Simulation summary

When YBaTe2F (space group P4/mmm, no. 123) is calculated with r2SCAN+rVV10, the field gradient Vzz (Te) is 7.19 ×10²¹ V/m², the field gradient's asymmetry (Te) is 0.97, the field gradient Vzz (F) is 3.44 ×10²¹ V/m² and the field gradient's asymmetry (F) is 0.00. When Li2Si3O7 (space group Pbcm, no. 57) is calculated with r2SCAN, the field gradient Vzz (Li) is 0.09 ×10²¹ V/m², the field gradient's asymmetry (Li) is 0.72, the quadrupole coupling size (Li) is 0.087 MHz and the highest NQR line (Li) is 0.047 MHz. When RbKGeTeSe2 (space group C2/m) is calculated with r2SCAN+rVV10, the field gradient Vzz (Rb) is 2.81 ×10²¹ V/m², the field gradient's asymmetry (Rb) is 0.88, the quadrupole coupling size (Rb) is 9.08 MHz, the highest NQR line (Rb) is 5.09 MHz, the field gradient Vzz (K) is -1.55 ×10²¹ V/m² and the field gradient's asymmetry (K) is 0.71. We ran r2SCAN on CoTbC2 (space group Amm2, no. 38) and found that its field gradient Vzz (Co) is 8.69 ×10²¹ V/m², its field gradient's asymmetry (Co) is 0.25, its quadrupole coupling size (Co) is 88.2 MHz, its highest NQR line (Co) is 18.8 MHz, its field gradient Vzz (C) is -2.80 ×10²¹ V/m² and its field gradient's asymmetry (C) is 0.94. We ran r2SCAN+U on V4MnO12 (space group P1, no. 1) and found that its field gradient Vzz (Mn) is 1.15 ×10²¹ V/m², its field gradient's asymmetry (Mn) is 0.51, its quadrupole coupling size (Mn) is 9.20 MHz and its highest NQR line (Mn) is 2.64 MHz. We ran r2SCAN+rVV10 on In4IBr3 (space group Cmmm, no. 65) and found that its field gradient Vzz (I) is 1.21 ×10²¹ V/m², its field gradient's asymmetry (I) is 0.64, its quadrupole coupling size (I) is 20.1 MHz and its highest NQR line (I) is 5.65 MHz. When CaEuO2H2Cl2 (space group P3m1, no. 156) is calculated with r2SCAN, the field gradient Vzz (Ca) is 3.73 ×10²¹ V/m², the field gradient's asymmetry (Ca) is 0.00, the quadrupole coupling size (Ca) is 3.68 MHz, the highest NQR line (Ca) is 0.789 MHz, the field gradient Vzz (Eu) is 14.8 ×10²¹ V/m² and the field gradient's asymmetry (Eu) is 0.00. When NiCu3O6 (space group Cmmm, no. 65) is calculated with r2SCAN+U, the field gradient Vzz (Ni) is 9.39 ×10²¹ V/m², the field gradient's asymmetry (Ni) is 0.25, the quadrupole coupling size (Ni) is 36.8 MHz and the highest NQR line (Ni) is 18.6 MHz. When Au2CoLa4 (space group C2/m, no. 12) is calculated with r2SCAN, the field gradient Vzz (Co) is 3.99 ×10²¹ V/m², the field gradient's asymmetry (Co) is 0.94, the quadrupole coupling size (Co) is 40.5 MHz and the highest NQR line (Co) is 7.86 MHz. We ran r2SCAN on GaAlAsP (space group R3m) and found that its field gradient Vzz (Ga) is 0.56 ×10²¹ V/m², its field gradient's asymmetry (Ga) is 0.00, its quadrupole coupling size (Ga) is 2.34 MHz, its highest NQR line (Ga) is 1.17 MHz, its field gradient Vzz (Al) is -0.26 ×10²¹ V/m² and its field gradient's asymmetry (Al) is 0.00. We ran r2SCAN on SnInY2 (space group Amm2, no. 38) and found that its field gradient Vzz (In) is -10.2 ×10²¹ V/m², its field gradient's asymmetry (In) is 0.54, its quadrupole coupling size (In) is 191 MHz, its highest NQR line (In) is 31.1 MHz, its field gradient Vzz (Sn) is -9.19 ×10²¹ V/m² and its field gradient's asymmetry (Sn) is 0.02. We ran r2SCAN+rVV10 on BaScSb (space group I4/mmm) and found that its field gradient Vzz (Ba) is -0.13 ×10²¹ V/m², its field gradient's asymmetry (Ba) is 0.00, its quadrupole coupling size (Ba) is 0.732 MHz, its highest NQR line (Ba) is 0.366 MHz, its field gradient Vzz (Sc) is 2.70 ×10²¹ V/m² and its field gradient's asymmetry (Sc) is 0.54. We ran r2SCAN+rVV10 on ScY2Te2 (space group P4/mbm, no. 127) and found that its field gradient Vzz (Te) is 8.46 ×10²¹ V/m² and its field gradient's asymmetry (Te) is 0.05. When V2ScO6 (space group Cm, no. 8) is calculated with r2SCAN+U, the field gradient Vzz (Sc) is 5.30 ×10²¹ V/m², the field gradient's asymmetry (Sc) is 0.28, the quadrupole coupling size (Sc) is 28.2 MHz and the highest NQR line (Sc) is 5.99 MHz. When GaSrBaGeN (space group P21/m, no. 11) is calculated with r2SCAN+rVV10, the field gradient Vzz (Ge) is 3.62 ×10²¹ V/m², the field gradient's asymmetry (Ge) is 0.80, the quadrupole coupling size (Ge) is 17.1 MHz, the highest NQR line (Ge) is 2.70 MHz, the field gradient Vzz (N) is -2.38 ×10²¹ V/m² and the field gradient's asymmetry (N) is 0.68. When PtCa3NaO6 (space group R-3c, no. 167) is calculated with r2SCAN, the field gradient Vzz (Na) is -1.21 ×10²¹ V/m², the field gradient's asymmetry (Na) is 0.00, the quadrupole coupling size (Na) is 3.05 MHz, the highest NQR line (Na) is 1.53 MHz, the field gradient Vzz (Ca) is -2.37 ×10²¹ V/m² and the field gradient's asymmetry (Ca) is 0.41. When C12H14BiBr5N2 (space group P21, no. 4) is calculated with r2SCAN+rVV10, the field gradient Vzz (Bi) is 26.2 ×10²¹ V/m², the field gradient's asymmetry (Bi) is 0.25, the quadrupole coupling size (Bi) is 267 MHz and the highest NQR line (Bi) is 44.3 MHz. We ran r2SCAN on Al2Cu4CaSr (space group P-6m2, no. 187) and found that its field gradient Vzz (Sr) is -8.44 ×10²¹ V/m², its field gradient's asymmetry (Sr) is 0.00, its quadrupole coupling size (Sr) is 62.3 MHz, its highest NQR line (Sr) is 10.4 MHz, its field gradient Vzz (Ca) is -3.25 ×10²¹ V/m² and its field gradient's asymmetry (Ca) is 0.00. We ran r2SCAN on TaHf2Mg3N6 (space group C2/m, no. 12) and found that its field gradient Vzz (Hf) is 2.51 ×10²¹ V/m², its field gradient's asymmetry (Hf) is 0.25, its quadrupole coupling size (Hf) is 204 MHz, its highest NQR line (Hf) is 43.5 MHz, its field gradient Vzz (Ta) is 5.93 ×10²¹ V/m² and its field gradient's asymmetry (Ta) is 0.74. We ran r2SCAN+rVV10 on InSrTlTe3 (space group Cmcm, no. 63) and found that its field gradient Vzz (Tl) is -5.39 ×10²¹ V/m², its field gradient's asymmetry (Tl) is 0.92, its field gradient Vzz (Sr) is 2.59 ×10²¹ V/m², its field gradient's asymmetry (Sr) is 0.46, its quadrupole coupling size (Sr) is 19.1 MHz and its highest NQR line (Sr) is 3.12 MHz. We ran r2SCAN on ZnAgSr (space group C2/m, no. 12) and found that its field gradient Vzz (Sr) is 0.60 ×10²¹ V/m², its field gradient's asymmetry (Sr) is 0.48, its quadrupole coupling size (Sr) is 4.45 MHz, its highest NQR line (Sr) is 0.727 MHz, its field gradient Vzz (Ag) is 3.85 ×10²¹ V/m² and its field gradient's asymmetry (Ag) is 0.36. We ran r2SCAN+rVV10 on SrGdAuTe2Se (space group Cmcm) and found that its field gradient Vzz (Sr) is -1.55 ×10²¹ V/m², its field gradient's asymmetry (Sr) is 0.18, its quadrupole coupling size (Sr) is 11.4 MHz, its highest NQR line (Sr) is 1.90 MHz, its field gradient Vzz (Gd) is -4.26 ×10²¹ V/m² and its field gradient's asymmetry (Gd) is 0.45. We ran r2SCAN on InTi6Ge (space group Amm2, no. 38) and found that its field gradient Vzz (In) is 1.01 ×10²¹ V/m², its field gradient's asymmetry (In) is 0.05, its quadrupole coupling size (In) is 18.8 MHz, its highest NQR line (In) is 3.13 MHz, its field gradient Vzz (Ge) is -1.93 ×10²¹ V/m² and its field gradient's asymmetry (Ge) is 0.85. We ran r2SCAN+rVV10 on CsHgPo (space group Immm) and found that its field gradient Vzz (Cs) is -2.89 ×10²¹ V/m², its field gradient's asymmetry (Cs) is 0.90, its quadrupole coupling size (Cs) is 0.240 MHz, its highest NQR line (Cs) is 0.047 MHz, its field gradient Vzz (Po) is -63.7 ×10²¹ V/m² and its field gradient's asymmetry (Po) is 0.89.